Simulation summary

| formula | symmetry | system | method | remark | result |
|---|---|---|---|---|---|
| SrKTlO2 | C2/m | - | HSE06+D3(BJ) | - | theoretical bandgap 2.66 eV |
| 8H-SiC | P63mc | +3% uniaxial strain along [0001] | Vashishta (force field) | - | strain energy Es 10.03 meV/atom; σ_uniaxial (tensile > 0) 10.29 GPa |
| KLiMgTe₂ | P3m1 | - | HSE06 | - | θD from elastic constants 209.7 K |
| ordered Zn₀.₅Hg₀.₅PbO₃ | R3 | - | PBEsol | without LO-TO splitting | highest phonon wavenumber at q = 0 (without LO–TO splitting) 549 cm^-1 |
| ZrNb2CN2 | Imm2 | - | r2SCAN | - | theoretical bandgap 0.00 eV |
| ordered KInSi₀.₅Ge₁.₅O₆ | P1 | - | r2SCAN | - | average distance from Si to its 4 nearest neighbors 1.642 Å |
| K₂ScInO₄ | P2/m | - | MACE-MPA-0+D3(BJ) (machine-learned potential) | - | arithmetic mean of the Voigt and Reuss shear moduli 55.60 GPa; isotropic Young's modulus in the Voigt–Reuss–Hill (VRH) scheme 140.2 GPa; polycrystalline Poisson's ratio ν (Hill average) 0.261; longitudinal acoustic velocity (polycrystalline average) 6.248 km s⁻¹; polycrystalline transverse sound velocity 3.553 km s⁻¹; θD from elastic constants 485.2 K |
| ordered Ga₀.₇₅Al₀.₂₅As₀.₂₅Sb₀.₇₅ | Cm | - | HSE06 | - | theoretical bandgap 0.75 eV |
| BeZnHg₄TeSe₅ | Cm | - | r2SCAN | doubtful: the gap is so narrow that the bands may be inverted | electron band mass 0.04 m₀ |
| Cr8N | Fm-3m | - | MACE-MPA-0 (machine-learned potential) | without LO-TO splitting | highest phonon wavenumber at q = 0 (without LO–TO splitting) 615 cm^-1 |
| Mg₃Cd₂ZnSe₆ | P-4m2 | - | PBEsol | - | V/N 26.1 A^3/atom |
| Ag2LaZn3 | P6/mmm | - | AM05 | - | average DOS within approximately ±0.2 eV of the Fermi level 0.518 states/eV per atom |
| InAl₂BN₄ | P-42m | uniaxial [001] strain of +1.2% | r2SCAN | - | theoretical bandgap 2.57 eV |
| ordered Cd₀.₆Zn₀.₄Te | R3m | - | PBEsol | - | V/N 31.6 A^3/atom |
| ScCo₃B₂ | P6/mmm | - | GAM | - | average DOS within approximately ±0.4 eV of the Fermi level 0.640 states/eV per atom; maximum zone-centre vibrational frequency of the computational cell 770.1 cm^-1 |
| TaMoSi2 | Pmm2 | - | MS1 | - | V/N 15.1 A^3/atom |